Simulation summary

HSEsol gives the point defect Ge_Sn (site 2 of 2) in tetragonal AgSn4Sb5 (I4/mmm, tetragonal) (site fraction 1/20) (remark: doubtful: the cells may differ in a second way, such as a distortion that only some of them made, so their differences needn't come from the stated change) a mean density of states in a window of roughly ±0.4 eV centred on EF of 0.395 states/eV per atom.
AM05 gives cubic Ca3FeO4 (Pm-3m, cubic) a mean density of states in a window of roughly ±0.4 eV centred on EF of 0.402 states/eV per atom, a spin polarization around the Fermi energy of -99.79 % and a largest local spin magnetic moment μ_spin of 3.475 μB.
r²SCAN gives the point defect Li_Cu in orthorhombic AgCuIn4 (Cccm, orthorhombic) (site fraction 1/6) a mean density of states in a window of roughly ±0.4 eV centred on EF of 0.348 states/eV per atom.
r²SCAN+SOC predicts that the point defect Va_Al⁰ (site 2 of 2) in tetragonal NbPt12Al3 (P4/mmm, tetragonal) (supercell size: 32 atoms) has a mean density of states in a window of roughly ±0.4 eV centred on EF of 0.558 states/eV per atom.
GGA-PBEsol gives Ag9In2Ga (P4/mmm) a mean density of states in a window of roughly ±0.4 eV centred on EF of 0.316 states/eV per atom.
r²SCAN+D3(BJ) predicts that the point defect Sb_W (site 2 of 4) in monoclinic W2STe3 (Pm, monoclinic) (12.5% Sb doping) has a mean density of states in a window of roughly ±0.4 eV centred on EF of 0.322 states/eV per atom.
AM05 gives Hf substituting for V (site 2 of 3) in Ba5V5O14 (P-3m1) (1 in 5) a mean density of states in a window of roughly ±0.4 eV centred on EF of 0.356 states/eV per atom, a spin polarization around the Fermi energy of 57.71 %, a total magnetic moment per cell of 3.999 μB and a largest local spin magnetic moment μ_spin of 1.574 μB.
r²SCAN+rVV10+SOC gives tetragonal Y2Au4ZnGa3 (P-4m2, tetragonal) a mean density of states in a window of roughly ±0.4 eV centred on EF of 0.441 states/eV per atom.
MS-B86bl gives the point defect B_i⁰ in orthorhombic Y5Co2Cu (Fmmm, orthorhombic) (supercell size: 32 atoms) a mean density of states in a window of roughly ±0.4 eV centred on EF of 0.982 states/eV per atom.
r²SCAN predicts that In substituting for Pd in PtPdNi6 (P4/mmm) (1 in 4) has a mean density of states in a window of roughly ±0.4 eV centred on EF of 1.022 states/eV per atom, a spin polarization around the Fermi energy of -68.63 %, a total magnetic moment per cell of 20.21 μB and a largest local spin magnetic moment μ_spin of 0.849 μB.
HSE gives SrZn2 (P63/mmc) a mean density of states in a window of roughly ±0.4 eV centred on EF of 0.435 states/eV per atom.
r²SCAN predicts that the point defect Ag_Pd in tetragonal LaRhPdGa2 (I-4m2, tetragonal) (site fraction 1/5) has a mean density of states in a window of roughly ±0.4 eV centred on EF of 0.633 states/eV per atom.